Simulation summary

Formula & Symmetry & Functional & Net moment [μB per atom] \\
\hline
NaZn$_2$GaTe$_4$ & I$\bar{4}$2m & r2SCAN+rVV10 & 0.00 \\
IrI2Cl & C2/m & r2SCAN+rVV10 & 0.00 \\
KIrB & P4/nmm & DFT-PBEsol & 0.00 \\
BeScBr & P$\bar{3}$m1 & r2SCAN+rVV10 & 0.00 \\